{"compound": "Ru at the Σ5 (001) twist grain boundary in fcc Cu", "system": "solute concentration at the boundary of 1 atom/0.64 nm²", "method": "RPBE", "remark": "the same calculation in r2SCAN missed its lab check", "segregation energy at the most stable site, relative to a substitutional site in bulk Cu (negative = favorable segregation) [eV]": 0.03}
{"compound": "perovskite SrTiO3 with 1 Ti replaced by Sc and 1 O by F in a supercell of 8 formula units", "system": "lowest-energy config. found, stress = 0, SG Cm, pseudocubic a ≤ b ≤ c", "method": "r2SCAN+rVV10", "remark": "not checked against measurements; omits the quantum motion that keeps real SrTiO3 non-polar; includes local shifts around the defects", "polar displacement parallel to a averaged over titanium sites [Å]": 0.029, "average b-axis polar displacement of titanium atoms [Å]": 0.029, "polar displacement parallel to c averaged over titanium sites [Å]": 0.088}
{"compound": "gas-phase reaction Ca(NH2)2 → Ca(NH2) + NH2", "method": "a collision-limit estimate on r2SCAN-D4//PBE0-D3(BJ)", "remark": "not checked against measurements", "maximum possible log10 k∞ at 200 °C, k∞ in s⁻¹": -17.1, "maximum possible log10 k∞ at 300 °C, k∞ in s⁻¹": -11.2, "maximum possible log10 k∞ at 400 °C, k∞ in s⁻¹": -7.0}
{"compound": "pseudomorphic V on Rh(111)", "method": "rev-vdW-DF2", "remark": "the same calculation in r2SCAN+rVV10 missed its lab check on wetting", "differential formation energy per atom of monolayer 1, unstrained bulk metal reference (wetting if negative) [eV]": -0.05, "differential formation energy per atom of monolayer 2 (reference: unstrained bulk metal) [eV]": -0.16, "differential formation energy per atom of monolayer 3 (reference: unstrained bulk metal) [eV]": 0.14, "difference in surface energy between the 1 ML-covered and clean substrate, film atoms referenced to the bulk metal [J/m^2]": -0.12, "energy per atom for the first ML to go subsurface, under the outermost substrate layer [eV]": -1.11}
{"compound": "short-circuited SrVO3(001)/wurtzite AlN(0001)/SrVO3(001) capacitor with SrO-terminated electrodes", "system": "8 cation planes thick, cubic perovskite SrVO3 strained to fit the film, single domain", "method": "PBEsol with a finer k-mesh on r2SCAN+rVV10 geometries", "remark": "the same calculation in HSE06 missed its lab check; an electrode reconstructed; an interface reacted; sensitive to spin; a band edge is near the Fermi level in r2SCAN+rVV10, so carriers may spill into the film", "n-type Schottky barrier with polarisation pointing away from the interface [eV]": 3.98, "electron barrier height for polarization directed toward the interface [eV]": -0.03, "hole Schottky barrier height with polarization pointing away from the interface [eV]": 0.08, "Φ_p (P pointing toward the interface) [eV]": 4.09}
{"compound": "amorphous Al2O3 with 7.2×10¹⁴ OH/cm²", "system": "reaction [C6H6N]* + Mo(PhEt)2 → [C6H6N]Mo(PhEt)* + PhEt (Mo(PhEt)2 = bis(ethylbenzene)molybdenum) at a full inhibitor layer of aniline (bound by aniline + OH* → C6H6N* + H2O; 4.5 per nm²), 1.11 nm² periodic slab model", "method": "r2SCAN+rVV10", "remark": "not checked against measurements; from a constrained structure, not a true saddle; one patch of a glass that a learned potential made; the slab has a lower form", "TS energy relative to separated reactants [eV]": 3.59}
{"compound": "monoclinic HfO2(010) between TiN(001) electrodes", "system": "N atom (bonded to 6 Ti at 2.10 to 2.12 Å; 4.2 Å into the electrode from the electrode's outer plane) in a stack", "method": "LAK ΔSCF on r2SCAN geometries", "remark": "atoms' shifts narrowly missed their lab check; one small model of the interface; the stack has a lower, rebuilt form", "N 1s core-electron binding energy (CEBE) from the Fermi level, with one-line calibration to experiment [eV]": 396.97, "XPS binding-energy shift of N 1s referenced to the average line in the electrode's interior [eV]": 0.00}
{"compound": "amorphous In-Ga-Zn-O (In:Ga:Zn = 10:1:1)", "system": "In atom (bonded to 5 O; 2.87 Å from the defect) at an O vacancy holding two H (charge 0; as two H on metals; the missing O was bonded to 3 In and 1 Zn; nearest metals In at 2.1 Å, In at 2.2 Å, Zn at 2.3 Å, In at 3.1 Å and In at 3.2 Å)", "method": "r2SCAN", "remark": "not checked against measurements; a learned potential made the glass; with the core hole its sign may differ", "initial-state ΔBE(In 1s) vs. the In mean in the defect-free film [eV]": 0.30, "initial-state ΔBE(In 1s) vs. the same atom without the defect [eV]": -0.28}
{"compound": "the gas-phase reaction SnMe2(OMe)2 → SnMe(OMe)2 + Me", "method": "CCSD(T)//PBE0-D3(BJ)", "DH_298 (bond dissociation enthalpy) [kJ mol⁻¹]": 289.0}
{"compound": "wurtzite AlN with Mg on 8.33% of the cation sites and Ti on 8.33% of the cation sites", "system": "(0001) film at +3% biaxial strain, one quasi-random Al40Mg4Ti4N48 cell", "method": "r2SCAN", "remark": "not checked against measurements", "a-axis lattice constant [Å]": 3.245, "lattice constant c [Å]": 4.865}
{"compound": "β-Si3N4(0001) at a coverage of 6.0 F nm⁻² plus 6.0 NH nm⁻²", "system": "etch step (*N)SiF3 + CHF3(g) → *N(CHF2) + SiF4(g) (CHF3 breaking the last Si-N back bond; once the site has reacted with 2 HF), in-plane supercell area: 1.50 nm2", "method": "r2SCAN+rVV10", "new nitrogen–carbon bond length in the product [Å]": 1.42}
{"compound": "Q³ α-cristobalite SiO2(101) surface (4.9 SiOH nm⁻²)", "system": "band of the Si-I stretch of I bonded to Si (mixed with the skeletal bend at SiH2 bonded to I and O; one mode per cell) at the reacting site before the step O-SiH2I* + H2O → O-SiH2(OH)* + HI (earlier: SiH2I2 binds at O-H and loses I as HI), slab model with a cell area of 1.6 nm²", "method": "rev-vdW-DF2", "mean internuclear distance r of the bonds taking part in the stretch [Å]": 2.487}
{"compound": "gas-phase dissociative electron attachment e⁻ + SbCl2(OEt) → SbCl(OEt)⁻ + Cl", "method": "r2SCAN-D4//ωB97X-D3(BJ)", "remark": "not checked against measurements", "E_th (thermochemical, 0 K) [eV]": 2.17}
{"compound": "wurtzite GaN", "system": "N_i-N_i associate, charge +1, spin 1/2, about C1 symmetry, nucleus: Ga with 4 N at 1.85 to 2.01 Å and 2 Ga at 2.72 to 2.73 Å, 1.85 Å from the atom with the most spin", "method": "DD-PBE0 on HSE06 geometries", "Voronoi atomic spin population ρ [electrons]": 0.008}
{"compound": "amorphous InGaZnO4 (a-InGaZnO4)", "system": "O atom (bonded to 1 In, 1 Ga and 1 Zn; 2.77 Å from the defect) at an O vacancy holding one H (charge -1; as H on metal; the missing O was bonded to 3 In and 1 Zn; nearest metals Zn at 1.6 Å, In at 1.9 Å, In at 2.4 Å, In at 2.4 Å and Ga at 3.5 Å)", "method": "LAK on r2SCAN geometries", "remark": "such values missed their lab check; a learned potential made the glass; metals trap two of the electrons, and in HSE06 such forms are almost never as stable as charge +1", "¹⁷O quadrupolar coupling constant C_Q [MHz]": 4.92}
{"compound": "lone Rh adatom at a B-type step edge on the Rh(111) surface", "method": "transition-state theory on RPBE with PBEsol's prefactor", "remark": "the same calculation in r2SCAN+rVV10 missed its lab check on barriers", "Γ_hop per path for step descent at 25 °C [s⁻¹]": 14000, "Γ_hop per path for step descent at 100 °C [s⁻¹]": 580000, "Γ_hop per path for step descent at 250 °C [s⁻¹]": 4.2e+07, "Γ_hop per path for step descent at 400 °C [s⁻¹]": 4.5e+08}
{"compound": "rutile TiO2 with 2 Al for Ti and 1 O vacancy in 16 formula units", "system": "lowest arrangement found, (110) film at -1% biaxial strain, space group Fmm2, the ideal rutile cell's axes a ≤ b, single domain at 0 K and fixed strain", "method": "r2SCAN+rVV10 with PBEsol's Born charges and ε∞", "remark": "this method missed its lab check; the rutile cell can't hold a distortion that may lower it; functionals disagree on how polar it is; for one orientation of the dopants; seems to include a switch that may be irreversible; the cell is polar, so this may be a frozen ferroelectric's response; r2SCAN+rVV10 missed a lab check of how strain shifts anatase's soft mode; undoped rutile TiO2 comes out much too soft", "out-of-plane polarization change ΔP_⊥ under a field of 1 MV/cm applied in the softer sense [μC/cm²]": 17.09, "out-of-plane W_st at 1 MV/cm (softer field polarity) [J/cm³]": 7.64}
{"compound": "the reaction SiI2* → SiI* + I* on Si-terminated CoSi2(111)", "method": "harmonic transition-state theory on RPBE//rev-vdW-DF2", "log10 k_f(200 °C) in s⁻¹": 9.8, "log10 k_f(300 °C) in s⁻¹": 10.3, "log10 k_f(400 °C) in s⁻¹": 10.6, "log10(k_rev/s⁻¹) at 300 °C, per site at unit coverages": 5.7, "log10 of the reaction probability per gas-surface collision at 300 °C": 0.0}
{"compound": "dissociative (e, 2e) ionization of an isolated (ZnF2)2 cluster into ZnF2⁺ and ZnF2", "method": "r2SCAN-D4//ωB97X-D3(BJ)", "remark": "not checked against measurements", "E_th (thermochemical, 0 K) [eV]": 14.11}
{"compound": "N(CH3)3 transfer from adsorbed Al(N(CH3)3) to the Ru(0001) surface leaving a bare Al adatom", "method": "harmonic transition-state theory on RPBE//rev-vdW-DF2", "log10 k_f(200 °C) in s⁻¹": 1.5, "log10 k_f(300 °C) in s⁻¹": 3.6, "log10 k_f(400 °C) in s⁻¹": 5.1, "log10(k_rev/s⁻¹) at 300 °C, per site at unit coverages": 12.0}
{"compound": "HfO2-on-silicon system with (001) substrate orientation", "system": "O atom (bonded to 1 Si at 1.61 Å and 1 Hf at 1.98 Å with an angle of 171°; 1.0 Å into the amorphous HfO2 from the interface) in a stack", "method": "r2SCAN ΔSCF on HSE06 geometries", "remark": "atoms' shifts narrowly missed their lab check; one small model of the interface", "core-level shift (CLS) of O 1s from its mean binding energy at interior sites of the amorphous HfO2 [eV]": 0.02}
{"compound": "Y-doped wurtzite GaN with Y on 33.3% of cation sites", "system": "(0001) film, -2% biaxial strain, one Ga32Y16N48 SQS", "method": "r2SCAN+rVV10", "remark": "not checked against measurements", "ε_⊥^S (static, E ⊥ c)": 11.47, "ε_zz (static, z ∥ c) at constant strain": 13.65}
{"compound": "Ti(OMe)4 adsorbed on bare Co(0001)", "system": "coverage 0.68 × 10¹⁴ cm⁻², molecular state", "method": "r2SCAN+rVV10", "remark": "this method missed its lab check; counts from the monomer, though the vapour can be largely dimers", "ΔE_ads (negative means binding) [eV]": -2.09}
{"compound": "amorphous In-Ga-Zn-O (In:Ga:Zn = 4:2:3)", "system": "O atom (neighbours Zn at 1.97 Å (which has 5 O), In at 2.10 Å (6 O), Ga at 2.14 Å (5 O), In at 2.23 Å (6 O)), undefected host, quenched structure no. 2, broadening width 1 eV, energies corrected to reproduce the experimental peak in ZnO", "method": "r2SCAN with a full core hole", "remark": "not checked against measurements; a learned potential made the glass", "absolute height of the 1st of 2 peaks in the oxygen K-edge absorption spectrum [Mb]": 1.01, "O K-edge XAS peak cross-section (peak 2 of 2) [Mb]": 0.76}